Calculated properties

Task: estimate the LC-ωPBE-D3(BJ)/SMD//B3LYP-D4 result for Sn(OH)3–OSn(OH)3 + H3O⁺(aq) (Sn–O acid hydrolysis, SnO2 cluster model) (6 further explicit waters, etchant at 1 mol/L, hydrolysis) (remark: this method missed its lab check; the change with temperature is unreliable; the metal has fewer neighbors than in many solids, so may react far more easily than its film; the metal may hold too few waters; ωB97M-V's barriers on metals are below measured ones; forms with a further bridge, which can be much lower, were left out).
Answer: log₁₀(k_TST/s⁻¹) per bond (80 °C, [etchant] = 1 M) 6.5 and log₁₀(k_TST/s⁻¹) per bond (160 °C, [etchant] = 1 M) 7.7

Q: What does ωB97M-V//PBE0-D3(BJ) give for the gas-phase reaction Al(CH3CH(CH3)O)(C2H5)2 → Al(CH3CH(CH3)O)(C2H5)(CH2) + CH3 (remark: not checked against measurements)?
A: The ΔH_rxn at 298 K is 346.0 kJ/mol.

Q: What does r²SCAN-D4//ωB97X-D3(BJ) give for the gas-phase dissociative electron attachment e⁻ + SiClI2 → SiI2 + Cl⁻ (remark: not checked against measurements)?
A: The thermodynamic threshold (T = 0 K) is -0.38 eV.

Q: What does r²SCAN give for Ce-doped t-ZrO2 (P42/nmc) at 12.5% of cation sites, with dopants filling successive neighbouring cation planes perpendicular to the polar-phase b axis (stress-free, Zr28Ce4O64 cell) (remark: the same calculation in r2SCAN+rVV10 missed its lab check)?
A: The relative energy with respect to the ferroelectric Pca2_1 phase is 11.1 meV per formula unit.

Task: estimate the ωB97M-V/SMD//B3LYP-D4 with 12 explicit outer waters and a learned potential's vibrations result for the aqueous conversion of [Sb(H2PO4)(OH)2(H2O)2] (square pyramidal, singlet, ligand bound by 1 phosphoryl O, protonated at phosphoryl O ×2) to [Sb(H2PO4)(OH)2(H2O)] (seesaw, singlet, ligand bound by 1 phosphoryl O, protonated at phosphoryl O ×2) (balanced by liquid water; ligand, in any protonation state: phosphate) (remark: not checked against measurements; unsure by about 10 kJ/mol).
Answer: ΔG° at 25 °C 0.0 kJ/mol

Q: What does ωB97M-V//ωB97X-D3(BJ) give for gaseous FeCpEt(CO) (name: carbonyl(cyclopentadienyl)(ethyl)iron) (remark: a ground state's spin is unsure)?
A: The proportion of Fe 3d character in the vertically ionised molecular orbital is 87 %, the proportion of C 2p character in the vertically ionised molecular orbital is 8 % and the RMS radius of the orbital vacated by vertical ionization is 1.1 Å.

Task: estimate the r²SCAN+rVV10 result for hydroxylated monoclinic HfO2(-111), with 2.3 terminal OH and 2.3 bridging OH per nm², after adsorbing 0.8 HF per nm² (1.31 nm² cell).
Answer: broken backbonds per supercell 0.0

Q: What does ωB97M-V//r²SCAN+rVV10 with a CCSD(T) cluster correction give for the etch step (*O)2SiF2 + H2O(g) → (*O)SiF2(OH) + *OH (H2O breaking the Si-O back bond) on α-quartz SiO2(0001) with 9.7 Q2 silanols (OH groups) per nm² (1.44 nm² cell) (remark: not checked against measurements)?
A: The initial-state adsorption energy E_ads (negative values indicate binding) is -0.69 eV and the reaction energy ΔE_r from the isolated reactants to the product is -0.23 eV.